First-principles data

We ran PBEsol on r2SCAN geometries on the model's only W atom bonded to eight W and one O in the electrode in a stack of W(110)/m-HfO2(010)/W(110) (+5.6 O/nm²) (remark: atoms' shifts narrowly missed their lab check; one small model of the interface) and found that its frozen-orbital (initial-state) W 4f binding-energy shift w.r.t. the average in the interior of the electrode is -0.08 eV.

We ran PBEsol on r2SCAN geometries on the model's only W atom bonded to seven W and one O in the electrode in a stack of metal–insulator–metal stack of o-Hf0.5Zr0.5O2 and two W(001) contacts, enriched in oxygen by 6.0 atoms per nm² (remark: atoms' shifts narrowly missed their lab check; one small model of the interface; the stack has a lower, rebuilt form) and found that its frozen-orbital (initial-state) W 4f binding-energy shift w.r.t. the average in the interior of the electrode is 0.45 eV.